Calculated properties

amorphous InGaZnO4 of low density (5.24 g/cm³), O atom (bonded to 1 Ga and 2 Zn at 1.84 to 1.95 Å), defect-free, quenched sample 7; r2SCAN with semicore states (remark: such values missed their lab check; a learned potential made the glass); quadrupole coupling C_Q of ¹⁷O: 5.50 MHz